Computed values

BCoRe (space group Pnma) was studied in r²SCAN, where its calculated density equals 14.48 g/cm^3, its E_hull (compound itself excluded from the hull) equals 27 meV/atom, its E_coh equals 6.37 eV atom⁻¹ and its total DOS at the Fermi energy equals 0.62 per eV per atom.